Calculated properties

1. Hf₄GaC₂As (P6̄m2): r²SCAN arsenic electric field gradient (Vzz) -2.81 ×10²¹ V/m², η of the EFG at As 0.00, absolute value of the nuclear quadrupole coupling constant of arsenic 21.1 MHz, As NQR frequency ν_NQR (highest line) 10.6 MHz
2. Cu₆TiNbTe₈ (P4̄m2): r²SCAN+rVV10 titanium electric field gradient (Vzz) 0.05 ×10²¹ V/m², η of the EFG at Ti 0.00, absolute value of the nuclear quadrupole coupling constant of titanium 0.326 MHz, Ti NQR frequency ν_NQR (highest line) 0.070 MHz, niobium electric field gradient (Vzz) 0.17 ×10²¹ V/m², η of the EFG at Nb 0.00
3. Rb₂Tm₂NpS₆ (C2/m): r²SCAN+rVV10 rubidium electric field gradient (Vzz) -5.85 ×10²¹ V/m², η of the EFG at Rb 0.04, absolute value of the nuclear quadrupole coupling constant of rubidium 18.9 MHz, Rb NQR frequency ν_NQR (highest line) 9.45 MHz
4. La₄N₂TeSe₂ (C2/m): r²SCAN+rVV10 selenium electric field gradient (Vzz) -3.54 ×10²¹ V/m², η of the EFG at Se 0.29